Computed values

bare Mo(110) versus hydroxylated monoclinic ZrO2(-111), with 4.5 bridging OH per nm², initial uptake of MoO2Cl2 after the inhibitor acetylacetone (enol) (100 Pa; a layer with a one-molecule gap in each cell wherever it stays), precursor at 10 Pa by transition-state theory on r²SCAN+rVV10 (no better than guessing on published processes) (remark: this method missed its lab check on sticking probabilities; first steps on ideal surfaces, not a film's selectivity; this approach missed its lab check on selectivity; uptake on Mo(110) may be too high; uptake on ZrO2 is rough) → log10[uptake rate on Mo(110) / uptake rate on ZrO₂] at 250 °C 0.0, log10[uptake rate on Mo(110) / uptake rate on ZrO₂] at 400 °C 0.0, log10[uptake rate on Mo(110) / uptake rate on ZrO₂] at 550 °C 0.0